Computed values

Formula; Symmetry; Case; Theory; Remark; ΔE_sub [eV]
TaMo₃S₇Se; P3m1; chlorine incorporated on the selenium sublattice, 1 in every 4 substituted; r2SCAN+D3(BJ); -; 0.44
LaY2In3Te6; C2/m; Sb substituting for Te (site 2 of 2), 1 in 18; HSE06 hybrid DFT; -; 1.48
MgLaRhSi₂; I4̄m2; tin incorporated on the silicon sublattice, 1 in every 10 substituted; DFT (PBEsol); -; 0.59
Sc₄RhNi₂Zn; R3̄m; silver incorporated on the rhodium sublattice, 1 in every 4 substituted; PET-OMAD-S (machine-learned potential); -; 1.61
RhAuSn2; P-3m1; Ni substituting for Rh, 1 in 9; DFT (PBEsol); -; 0.41
Sc₂TiRh₅B₂; P4/mbm; lanthanum incorporated on the scandium sublattice, 1 in every 8 substituted; r2SCAN+SOC; doubtful: it includes the strain energy of another functional's geometry; 1.98
BaSi2-type BaGe₂; -; thallium incorporated on the germanium sublattice (site 1 of 3), 1 in every 32 substituted; r2SCAN meta-GGA; -; 1.07
Ti₅Sn₃; P6₃/mcm; bismuth incorporated on the tin sublattice, 1 in every 12 substituted; DFT (PBEsol); -; 0.64
RuZn4; I4/m; Al substituting for Zn, 1 in 20; DFT (PBEsol); -; -0.67
WMo₉Ge₆; C2; niobium incorporated on the molybdenum sublattice (6-fold site), 1 in every 18 substituted; HSE06 hybrid DFT; -; -0.52
antiperovskite La₃InO; -; bismuth incorporated on the indium sublattice, 1 in every 8 substituted; DFT-LDA; doubtful: it includes the strain energy of another functional's geometry; -0.69
CsKZnSn; Amm2; barium incorporated on the potassium sublattice, 1 in every 8 substituted; PET-OMat-S (machine-learned potential); -; -0.22
WPdNi₆; P4/mmm; indium incorporated on the palladium sublattice, 1 in every 4 substituted; DFT (PBEsol); -; -0.58
RhSn₂; I4/mcm; cadmium incorporated on the tin sublattice, 1 in every 16 substituted; N12; doubtful: it includes the strain energy of another functional's geometry; 0.62
Ca6Zn5Ga; C2/m; Cd substituting for Zn (site 2 of 3), 1 in 15; HSE06 hybrid DFT; -; -0.25
Rh₃Pt; Pm3̄m; silver incorporated on the rhodium sublattice, 1 in every 24 substituted; DFT (PBEsol); -; 0.81
Ti7VSi8; Pmmm; Mn substituting for Ti (site 5 of 5), 1 in 14; PET-OMat-S (machine-learned potential); -; 0.80
2H-SnS2; P-3m1; Au substituting for Sn, 1 in 9; rVV10; -; 1.86
anatase TiO2; I41/amd; P substituting for O, 1 in 20; SevenNet-0 (machine-learned potential); -; 6.50
Zn7S5Te2; P1; P substituting for S (site 3 of 5), 1 in 10; r2SCAN meta-GGA; doubtful; 1.99
CsNbCl₆; R3̄m; titanium incorporated on the niobium sublattice, 1 in every 4 substituted; DFT (PBEsol); -; 0.68
Hf2Si; I4/mcm; Nb substituting for Hf, 1 in 16; HSE06 hybrid DFT; -; 0.12
KNbO₃; Amm2; bismuth incorporated on the niobium sublattice, 1 in every 6 substituted; HSE06 hybrid DFT; doubtful: it includes the strain energy of another functional's geometry; 7.84
MnAu₅Al; P4/mmm; rhenium incorporated on the manganese sublattice, 1 in every 4 substituted; DFT (PBEsol); -; 2.77